Relaxed structures from a DFT study of Al on Hf's site next to N on O's site in HfZrO4 (Pc); polar orthorhombic phase, Hf and Zr in alternate (001) planes, on the O site with 2 Hf and 1 Zr at a mean 2.11 Å

They can include metastable forms, forms that only their symmetry keeps from distorting, and reference structures, such as a clean host or a free molecule. Many lattices were held, and may come from another functional. Learned potentials proposed many of the starting structures, and made any amorphous part.

A supercell with the defect (1 Al, 23 Hf, 1 N, 95 O and 24 Zr atoms, charge +1, net moment 1 μB), relaxed in HSE06:
144
Lattice="-5.2731 -10.1022 5.0861 -5.25 5.0511 -10.1482 5.2808 -5.0511 -10.1641" pbc="T T T"
Zr -0.127 -1.19 -17.765
O -1.384 -5.131 -16.462
O -1.406 0.152 -16.489
O -0.743 -2.279 -16.011
Hf 0.196 -3.881 -15.209
Hf -2.444 -1.18 -15.223
Hf -2.582 -6.169 -15.129
O -1.19 -4.886 -13.962
O -3.81 -0.17 -13.969
O -1.172 0.16 -13.976
O -3.846 -5.193 -13.923
O -4.492 -7.87 -13.469
O -1.855 -7.26 -13.503
O -4.543 -2.854 -13.425
O 0.716 -2.868 -13.442
O -1.903 -2.183 -13.442
Zr -2.744 -8.919 -12.696
Zr -0.118 -6.281 -12.692
Zr -5.428 -6.245 -12.665
Zr -2.756 -3.837 -12.655
Zr 2.484 -3.845 -12.666
Zr -0.134 -1.178 -12.688
Zr -2.766 1.191 -12.692
O -4.043 -10.281 -11.405
O -1.399 -9.93 -11.434
O -4.037 -5.245 -11.388
O 1.223 -5.232 -11.411
O -1.401 -4.896 -11.412
O 3.846 -4.867 -11.416
O -4.03 -0.181 -11.407
O -1.4 0.171 -11.415
O -3.346 -7.904 -10.907
O -6.001 -7.283 -10.906
O -0.717 -7.275 -10.896
O -3.336 -2.855 -10.897
O 1.915 -2.847 -10.882
O -5.977 -2.205 -10.873
O -0.718 -2.215 -10.897
O -3.356 2.213 -10.903
Hf -2.442 -6.244 -10.155
Hf -5.081 -3.884 -10.159
Hf 0.187 -3.879 -10.152
Hf -2.432 -1.185 -10.154
Hf -5.068 1.192 -10.162
Hf -2.441 -11.269 -10.144
Hf -5.072 -8.919 -10.131
Hf 0.207 -8.928 -10.136
Hf 2.826 -6.218 -10.147
O -3.815 -10.276 -8.884
O -1.176 -9.923 -8.899
O -3.808 -5.252 -8.851
O 1.452 -5.224 -8.887
O -6.429 -4.884 -8.902
O -1.193 -4.875 -8.889
O 4.111 -4.876 -8.901
O -3.808 -0.168 -8.892
O -6.434 0.208 -8.866
O -1.185 0.165 -8.888
O -4.548 -7.907 -8.355
O -7.167 -7.256 -8.371
O -1.899 -7.241 -8.366
O 3.349 -7.241 -8.364
O -4.493 -2.858 -8.44
O 0.71 -2.872 -8.357
O -1.914 -2.203 -8.367
O -4.528 2.203 -8.378
O -1.925 -12.271 -8.334
O 0.741 -7.925 -8.34
O -7.1 -2.198 -8.311
Zr -5.314 -1.165 -7.69
Zr -0.149 -11.284 -7.613
Zr -2.791 -8.906 -7.609
Zr 2.512 -8.927 -7.577
Zr -0.143 -6.243 -7.615
Zr -8.022 -3.885 -7.609
Zr -2.786 -3.905 -7.649
Zr 2.48 -3.863 -7.603
Zr -0.15 -1.194 -7.613
Zr -2.773 1.219 -7.603
Zr -5.413 -6.204 -7.534
O -6.797 -4.999 -6.418
O -4.042 -10.281 -6.327
O 1.188 -10.265 -6.301
O -1.421 -9.911 -6.332
O -9.359 -5.197 -6.311
O 1.206 -5.236 -6.33
O -1.445 -4.855 -6.33
O -4.033 -0.123 -6.338
O -1.381 0.219 -6.331
O -4.081 -5.145 -6.207
N -4.968 -2.636 -5.878
O -3.566 -2.64 -5.902
O -0.695 -12.299 -5.806
O -3.362 -7.885 -5.811
O 1.923 -7.931 -5.785
O -5.988 -7.282 -5.78
O -0.722 -7.231 -5.81
O -8.49 -2.835 -5.794
O 1.871 -2.839 -5.82
O -0.835 -2.232 -5.819
O -3.353 2.212 -5.787
Hf 0.194 -13.966 -5.066
Hf -2.445 -11.274 -5.073
Hf -5.081 -8.937 -5.061
Hf 0.146 -8.893 -5.063
Hf -7.71 -6.227 -5.069
Hf -2.458 -6.224 -5.065
Hf 0.169 -3.873 -5.068
Hf -2.396 -1.057 -5.038
Al -4.945 -4.159 -4.696
O -6.37 -4.904 -3.871
O -3.821 -10.295 -3.808
O -1.201 -9.931 -3.808
O -9.053 -5.203 -3.795
O -1.193 -4.87 -3.802
O -3.834 -0.183 -3.796
O -1.193 0.204 -3.81
O -3.796 -5.256 -3.743
O -1.918 -12.304 -3.292
O -4.558 -7.94 -3.256
O -1.919 -7.249 -3.288
O -4.537 -2.937 -3.272
O 0.699 -2.859 -3.291
O -1.929 -2.166 -3.3
O -7.18 -7.215 -3.24
Zr -2.786 -8.925 -2.529
Zr -5.403 -6.265 -2.489
Zr -0.156 -6.235 -2.527
Zr -2.76 -3.841 -2.486
Zr -0.15 -1.178 -2.52
O -1.424 -9.935 -1.259
O -4.055 -10.29 -1.247
O -4.036 -5.234 -1.206
O -1.409 -4.881 -1.232
O -3.346 -7.901 -0.71
O -5.987 -7.242 -0.687
O -3.364 -2.834 -0.719
O -0.745 -2.21 -0.749
Hf -2.453 -11.289 0.02
Hf -5.057 -8.907 0.017
Hf -2.44 -6.232 0.042
O -3.835 -10.288 1.273
O -3.804 -5.228 1.313
O -4.548 -7.903 1.806
